## MgNb5O8 (P4/m)
DFT-r2SCAN results
resistivity times mean free path along worst axis: 42.1 ×10⁻¹⁶ Ω m²

## ordered W0.75Mo0.25 (No. 71)
DFT-r2SCAN results
interband ε2 (3 eV): 23
interband ε2 (5 eV): 23

## Rb2PbSnBr6 (No. 14)
r2SCAN with spin–orbit coupling results
valence spin splitting: 0.00 meV
valence spin splitting coefficient α: 0.00 eV Å
conduction spin splitting: 0.00 meV
conduction spin splitting coefficient α: 0.00 eV Å

## NaTeF5 (No. 62)
r2SCAN shifted to the HSE06 gap results
refractive index at 589 nm (along a): 1.56
refractive index at 589 nm (along b): 1.56
refractive index at 589 nm (along c): 1.47

## BaIrAl2 (No. 63)
DFT-r2SCAN results
quadrupole coupling size (Al): 14.3 MHz
highest NQR line (Al): 4.30 MHz

## La2MnRh3As4 (No. 115)
DFT-r2SCAN results
calculated band gap: 0.0 eV

## Na2CuPd2O6 (No. 12)
r2SCAN+U results
field gradient Vzz (Na): -0.94 ×10²¹ V/m²
field gradient's asymmetry (Na): 0.10
quadrupole coupling size (Na): 2.35 MHz
highest NQR line (Na): 1.18 MHz
field gradient Vzz (Cu): 21.6 ×10²¹ V/m²
field gradient's asymmetry (Cu): 0.15

## Sc3ZrSi8 (No. 25)
DFT-r2SCAN results
absorption of a small sphere in water (400 to 700 nm): 13 μm²/μm³
absorption of a small sphere in water (700 to 1350 nm): 5.2 μm²/μm³